- ordered PbHf0.5Ti0.5O3 (I4/m, tetragonal), +0.8% biaxial strain parallel to (001): GGA-PBE ΔE vs. the undeformed cell 1.441 meV per atom, direction-averaged in-plane stress σip (positive for tension) 2.188 GPa
- ordered Mg0.5Zn0.5S (P4/mmm, tetragonal): GGA-PBE GH 48.13 GPa, aggregate Young's modulus Y (VRH) 120.1 GPa, elastic stiffness coefficient c11 147.0 GPa, elastic stiffness coefficient c12 39.36 GPa, elastic stiffness coefficient c13 51.44 GPa, elastic stiffness coefficient c33 136.0 GPa
- Nb3V2CN4 (Amm2, orthorhombic), +3% biaxial strain parallel to (010): r²SCAN a 2.875 Å, lattice parameter b 2.855 Å, lattice parameter c 25.69 Å, ρ 7.066 g/cm³, mean nearest-neighbor separation 2.195 Å, min. Nb–1NN distance 2.206 Å
- WVC2 (Pmm2, orthorhombic), shear strain of +3.6% between the [001] and [100] directions: optB86b-vdW computed band-gap energy 0.0 eV
- LiBiTi2O6 (R3), +1% biaxial strain in the (0001) plane: GGA-PBEsol (remark: doubtful) me* 0.90 m₀
- InGaAlP3 (P3m1, trigonal), +2% biaxial strain parallel to (0001): GFN1-xTB (tight binding) ΔE vs. the undeformed cell 7.435 meV per atom, direction-averaged in-plane stress σip (positive for tension) 2.549 GPa
- CuSe (F-43m, cubic): PBE+D3(BJ) computed band-gap energy 0.0 eV
- NiO, nanosheet, cell parameters taken from CuO: WC computed band-gap energy 0.0 eV
- HgZnSSe (Pmm2): r²SCAN bulk modulus K 62 GPa
- ThCo2H2 (P6/mmm): MS2 formation energy -0.3 eV/atom
- Cd6Te5Se (P31m, trigonal), +2.4% biaxial strain in (0001), no Poisson relaxation: GGA-PBE computed direct band gap 0.429 eV
- ordered Hg0.25Mg0.75S0.75Se0.25 (P3m1, trigonal): GGA-PBE elastic stiffness coefficient c13 34.95 GPa, elastic stiffness coefficient c33 83.19 GPa, elastic stiffness coefficient c44 15.14 GPa, ν_VRH 0.348, isotropic aggregate VP 4.449 km/s, transverse acoustic velocity vT in polycrystalline form 2.146 km/s
- ordered Mg0.75Zn0.25O (R3m, rhombohedral), +2% biaxial strain in (0001), no Poisson relaxation: rigid-ion Morse (force field) ΔE vs. the undeformed cell 9.255 meV per atom, direction-averaged in-plane stress σip (positive for tension) 7.457 GPa
- tetragonal Ruddlesden-Popper Sr3Hf2O7, at 6 gigapascals: SCAN mh* (harmonic average over directions) 1.366 m₀
- YAl3O6 (R3): GGA-PBEsol volume 10 A^3/atom
- Bi2MnFeO6 (P2_1/c, monoclinic): r²SCAN maximum local spin moment 4.040 Bohr magnetons